Simulation summary

Q: What does SevenNet-0 (machine-learned potential) give for AlInTe3 (P6_3/mmc, No. 194)?
A: The polycrystalline shear modulus in the Voigt-Reuss-Hill approximation is 4.46 GPa, the Young's modulus (Voigt–Reuss–Hill average) is 12.92 GPa, the C11 is 46.47 GPa, the C12 is 45.11 GPa, the C13 is 30.10 GPa and the C33 is 69.31 GPa.

Q: What does MACE-MPA-0 (machine-learned potential) give for GeTi2O6 (C2, No. 5)?
A: The polycrystalline shear modulus in the Voigt-Reuss-Hill approximation is 17.03 GPa, the Young's modulus (Voigt–Reuss–Hill average) is 39.50 GPa, the Hill-averaged Poisson ratio is 0.160, the longitudinal acoustic velocity (polycrystalline average) is 3.959 km s⁻¹, the v_t (polycrystal) is 2.519 km s⁻¹ and the Debye temperature from elastic constants is 313.6 K.

Task: estimate the MACE-MPA-0 (machine-learned potential) result for ZnCd4O5 (I4/m, No. 87).
Answer: polycrystalline shear modulus in the Voigt-Reuss-Hill approximation 46.50 GPa, Young's modulus (Voigt–Reuss–Hill average) 124.6 GPa, C11 188.8 GPa, C12 101.1 GPa, C13 99.00 GPa and C33 187.0 GPa

Q: What does PET-OMAD-S (machine-learned potential) give for NaCl-type lutetium nitride?
A: The polycrystalline shear modulus in the Voigt-Reuss-Hill approximation is 141.8 GPa, the Young's modulus (Voigt–Reuss–Hill average) is 325.8 GPa, the C11 is 332.6 GPa, the C12 is 65.35 GPa, the C44 is 147.6 GPa and the Hill-averaged Poisson ratio is 0.148.

Task: estimate the MACE-MPA-0 (machine-learned potential) result for NiPdFe2 (P4/mmm, No. 123).
Answer: polycrystalline shear modulus in the Voigt-Reuss-Hill approximation 70.06 GPa, Young's modulus (Voigt–Reuss–Hill average) 183.4 GPa, C11 193.1 GPa, C12 136.8 GPa, C13 130.1 GPa and C33 274.8 GPa

Q: What does PET-MAD-S 1.6 (machine-learned potential) give for AlSc4N5 (R-3m, No. 166)?
A: The polycrystalline shear modulus in the Voigt-Reuss-Hill approximation is 163.8 GPa, the Young's modulus (Voigt–Reuss–Hill average) is 390.0 GPa, the C11 is 435.4 GPa, the C12 is 110.4 GPa, the C13 is 84.43 GPa and the C33 is 461.6 GPa.

Task: estimate the MACE-MPA-0 (machine-learned potential) result for In2GaAl4P7 (Imm2).
Answer: polycrystalline shear modulus in the Voigt-Reuss-Hill approximation 40.55 GPa and Young's modulus (Voigt–Reuss–Hill average) 105.2 GPa

Task: estimate the optB88-vdW result for 4H-tin disulfide.
Answer: polycrystalline shear modulus in the Voigt-Reuss-Hill approximation 22.34 GPa, Young's modulus (Voigt–Reuss–Hill average) 55.90 GPa, C11 114.3 GPa, C12 30.78 GPa and C13 17.17 GPa

Q: What does GGA-PBEsol give for K2BaGeO4 (I-4)?
A: The polycrystalline shear modulus in the Voigt-Reuss-Hill approximation is 6.91 GPa, the Young's modulus (Voigt–Reuss–Hill average) is 19.60 GPa, the Hill-averaged Poisson ratio is 0.418, the longitudinal acoustic velocity (polycrystalline average) is 3.663 km s⁻¹ and the v_t (polycrystal) is 1.372 km s⁻¹.

Task: estimate the PET-MAD-S 1.6 (machine-learned potential) result for CdSc2S4 (I-4).
Answer: polycrystalline shear modulus in the Voigt-Reuss-Hill approximation 10.02 GPa, Young's modulus (Voigt–Reuss–Hill average) 26.75 GPa, C11 32.94 GPa, C12 23.36 GPa, C13 23.79 GPa and C33 35.51 GPa

Task: estimate the MACE-MPA-0 (machine-learned potential) result for Al2Ti4HfN7 (R3m, No. 160).
Answer: polycrystalline shear modulus in the Voigt-Reuss-Hill approximation 133.1 GPa, Young's modulus (Voigt–Reuss–Hill average) 336.0 GPa, C11 392.8 GPa, C12 146.7 GPa, C13 145.4 GPa and C33 463.9 GPa

Q: What does MACE-MPA-0 (machine-learned potential) give for Al3Sc4N7 (R3m, No. 160)?
A: The polycrystalline shear modulus in the Voigt-Reuss-Hill approximation is 141.1 GPa, the Young's modulus (Voigt–Reuss–Hill average) is 348.7 GPa, the ΔE relative to the R-3m ordered structure (29% unlike pairs) is -3.516 meV atom⁻¹, the Hill-averaged Poisson ratio is 0.235, the longitudinal acoustic velocity (polycrystalline average) is 9.903 km s⁻¹ and the v_t (polycrystal) is 5.825 km s⁻¹.

Task: estimate the PET-OMat-S (machine-learned potential) result for cesium sodium yttrium fluoride (Cs2NaYF6) (Fm-3m, No. 225) (on the lattice of Cs2NaBiF6).
Answer: polycrystalline shear modulus in the Voigt-Reuss-Hill approximation 12.85 GPa, Young's modulus (Voigt–Reuss–Hill average) 32.65 GPa, C11 34.77 GPa, C12 18.16 GPa, C44 17.22 GPa and Hill-averaged Poisson ratio 0.270

Task: estimate the CHGNet 0.3.0 (machine-learned potential) result for VScCa2O6 (P2_1/c, No. 14).
Answer: polycrystalline shear modulus in the Voigt-Reuss-Hill approximation 58.03 GPa, Young's modulus (Voigt–Reuss–Hill average) 152.6 GPa, Hill-averaged Poisson ratio 0.315, longitudinal acoustic velocity (polycrystalline average) 7.534 km s⁻¹, v_t (polycrystal) 3.913 km s⁻¹ and Debye temperature from elastic constants 570.8 K

Q: What does SevenNet-l3i5 (machine-learned potential) give for Mg4GeSiO8 (P3m1, No. 156)?
A: The polycrystalline shear modulus in the Voigt-Reuss-Hill approximation is 59.92 GPa, the Young's modulus (Voigt–Reuss–Hill average) is 152.5 GPa, the C11 is 163.5 GPa, the C12 is 75.30 GPa, the C13 is 60.71 GPa and the C33 is 314.8 GPa.

Q: What does MACE-MPA-0 (machine-learned potential) give for W4VGeSi9 (I4mm, No. 107)?
A: The polycrystalline shear modulus in the Voigt-Reuss-Hill approximation is 171.6 GPa, the Young's modulus (Voigt–Reuss–Hill average) is 423.2 GPa, the C11 is 457.3 GPa, the C12 is 180.8 GPa, the C13 is 138.4 GPa and the C33 is 551.9 GPa.

Task: estimate the PET-OMAD-S (machine-learned potential) result for TaNbSb2 (Imm2).
Answer: polycrystalline shear modulus in the Voigt-Reuss-Hill approximation 65.62 GPa, Young's modulus (Voigt–Reuss–Hill average) 170.3 GPa, Hill-averaged Poisson ratio 0.297, longitudinal acoustic velocity (polycrystalline average) 4.687 km s⁻¹, v_t (polycrystal) 2.516 km s⁻¹ and Debye temperature from elastic constants 304.6 K

Q: What does PET-OMAD-S (machine-learned potential) give for BiSn5Cu3Au3 (P3m1, No. 156)?
A: The polycrystalline shear modulus in the Voigt-Reuss-Hill approximation is 27.11 GPa, the Young's modulus (Voigt–Reuss–Hill average) is 73.35 GPa, the C11 is 110.2 GPa, the C12 is 71.42 GPa, the C13 is 60.35 GPa and the C33 is 144.2 GPa.

Task: estimate the SevenNet-l3i5 (machine-learned potential) result for CoZrNi2Si4 (Pm) (remark: doubtful: it relaxed to a cell whose proportions differ from the given one's by over 8%).
Answer: polycrystalline shear modulus in the Voigt-Reuss-Hill approximation 57.42 GPa, Young's modulus (Voigt–Reuss–Hill average) 153.4 GPa, Hill-averaged Poisson ratio 0.335, longitudinal acoustic velocity (polycrystalline average) 6.255 km s⁻¹, v_t (polycrystal) 3.113 km s⁻¹ and Debye temperature from elastic constants 438.9 K

Q: What does MACE-MPA-0+D3(BJ) (machine-learned potential) give for ZnMgI4 (P2/m, No. 10)?
A: The polycrystalline shear modulus in the Voigt-Reuss-Hill approximation is 10.63 GPa, the Young's modulus (Voigt–Reuss–Hill average) is 27.00 GPa and the Hill-averaged Poisson ratio is 0.270.

Task: estimate the PET-MAD-S 1.6 (machine-learned potential) result for GeSi8C3 (Cm).
Answer: polycrystalline shear modulus in the Voigt-Reuss-Hill approximation 56.78 GPa, Young's modulus (Voigt–Reuss–Hill average) 141.9 GPa, Hill-averaged Poisson ratio 0.249, longitudinal acoustic velocity (polycrystalline average) 7.666 km s⁻¹, v_t (polycrystal) 4.430 km s⁻¹ and Debye temperature from elastic constants 581.7 K

Q: What does PET-OMAD-S (machine-learned potential) give for PdLi2H4 (I4/mmm, No. 139)?
A: The polycrystalline shear modulus in the Voigt-Reuss-Hill approximation is 14.88 GPa, the Young's modulus (Voigt–Reuss–Hill average) is 39.05 GPa, the C11 is 94.57 GPa, the C12 is 7.76 GPa, the C13 is 9.73 GPa and the C33 is 70.41 GPa.

Task: estimate the PET-MAD-S 1.6 (machine-learned potential) result for HfNbP2 (P-3m1) (P-3m1 order with 25% unlike pairs).
Answer: polycrystalline shear modulus in the Voigt-Reuss-Hill approximation 82.77 GPa, Young's modulus (Voigt–Reuss–Hill average) 210.7 GPa, maximum phonon frequency at Γ (simulation cell) 417.4 cm⁻¹ and ΔE vs. P-6m2 order 8.125 meV atom⁻¹

Q: What does PET-OMat-S (machine-learned potential) give for In2NiLa (Cmmm, No. 65)?
A: The polycrystalline shear modulus in the Voigt-Reuss-Hill approximation is 26.49 GPa, the Young's modulus (Voigt–Reuss–Hill average) is 70.40 GPa, the Hill-averaged Poisson ratio is 0.329, the longitudinal acoustic velocity (polycrystalline average) is 3.754 km s⁻¹, the v_t (polycrystal) is 1.896 km s⁻¹ and the Debye temperature from elastic constants is 219.2 K.

Q: What does MACE-MPA-0 (machine-learned potential) give for B2CoNi (P4/mmm, No. 123)?
A: The polycrystalline shear modulus in the Voigt-Reuss-Hill approximation is 133.0 GPa, the Young's modulus (Voigt–Reuss–Hill average) is 355.7 GPa, the C11 is 531.9 GPa, the C12 is 274.7 GPa, the C13 is 281.4 GPa and the C33 is 536.6 GPa.

Q: What does PET-OMAD-S (machine-learned potential) give for tin nitride (Sn3N4) (I-43d, No. 220)?
A: The polycrystalline shear modulus in the Voigt-Reuss-Hill approximation is 42.07 GPa, the Young's modulus (Voigt–Reuss–Hill average) is 110.2 GPa, the C11 is 119.0 GPa, the C12 is 85.18 GPa and the C44 is 76.11 GPa.
Experiment gives Sn3N4 (γ, spinel, Fd-3m) a shear modulus of 64 GPa (nanoindentation).

Task: estimate the PET-OMAD-S (machine-learned potential) result for CdTi2Si (Imma, No. 74).
Answer: polycrystalline shear modulus in the Voigt-Reuss-Hill approximation 53.31 GPa, Young's modulus (Voigt–Reuss–Hill average) 139.2 GPa, maximum phonon frequency at Γ (simulation cell) 338.6 cm⁻¹ and ΔE vs. Pmmm order -2.542 meV atom⁻¹

Task: estimate the MACE-MPA-0 (machine-learned potential) result for PbBaO2 (P4/mmm, No. 123).
Answer: polycrystalline shear modulus in the Voigt-Reuss-Hill approximation 34.63 GPa, Young's modulus (Voigt–Reuss–Hill average) 90.41 GPa, C11 118.3 GPa, C12 59.10 GPa, C13 49.54 GPa and C33 145.1 GPa

Task: estimate the MACE-MPA-0 (machine-learned potential) result for CoPtPdMn (P4mm, No. 99) (remark: doubtful: it relaxed to a cell whose proportions differ from the given one's by over 8%).
Answer: polycrystalline shear modulus in the Voigt-Reuss-Hill approximation 60.20 GPa, Young's modulus (Voigt–Reuss–Hill average) 159.7 GPa, C11 262.0 GPa, C12 74.64 GPa, C13 135.9 GPa and C33 171.0 GPa

Q: What does GGA-PBEsol give for rock-salt magnesium oxide?
A: The polycrystalline shear modulus in the Voigt-Reuss-Hill approximation is 127.6 GPa, the Young's modulus (Voigt–Reuss–Hill average) is 302.8 GPa, the total energy per atom referenced to the wurtzite (B4) structure is -118.5 meV atom⁻¹, the Hill-averaged Poisson ratio is 0.187 and the longitudinal acoustic velocity (polycrystalline average) is 9.608 km s⁻¹.
As measured, it has a shear modulus of 131 GPa, a Young's modulus of 310 GPa (NaCl type, polycrystal), a Poisson's ratio of 0.18 (rock salt, 293 K) and a longitudinal speed of sound of 9.661 km/s.

Task: estimate the MACE-MPA-0 (machine-learned potential) result for Ba2TaZrO6 (P4/mmm).
Answer: polycrystalline shear modulus in the Voigt-Reuss-Hill approximation 77.25 GPa, Young's modulus (Voigt–Reuss–Hill average) 198.2 GPa, C11 283.5 GPa, C12 88.47 GPa, C13 87.05 GPa and C33 279.1 GPa

Q: What does GGA-PBEsol give for LuYO3 (R32, No. 155)?
A: The polycrystalline shear modulus in the Voigt-Reuss-Hill approximation is 68.15 GPa, the Young's modulus (Voigt–Reuss–Hill average) is 178.2 GPa, the C11 is 278.5 GPa, the C12 is 140.0 GPa and the C13 is 99.99 GPa.